First-principles data

Q: What does r²SCAN give for the point defect F_O (site 4 of 8) in monoclinic HfTiGe2O8 (Cm, #8) (1 in 24)?
A: The substitutional energy is 0.11 eV.

Q: What does GGA-PBEsol give for the (11-20) surface of GaB2P2Sb (P3m1) (3.6 Å film)?
A: The EA is 4.10 eV.

Task: estimate the GGA-PBEsol result for monoclinic SrCuBiS3 (010) (P2_1/m, #11) (7.9 Å film).
Answer: specific surface energy 0.58 J/m²

Q: What does rVV10 give for orthorhombic CuAsSe2 (Pnma, #62)?
A: The isotropic shear modulus μ (Hill approximation) is 16.35 GPa, the VRH Young's modulus is 43.11 GPa and the Poisson's ratio (Voigt–Reuss–Hill average) is 0.319.